r2SCAN+rVV10 gives SrPtTe (P63/mmc) a DOS at E$_{F}$ of 0.042 per eV per atom.
r²SCAN gives VAgSb (P4/nmm, tetragonal) a DOS at E$_{F}$ of 0.45 per eV per atom.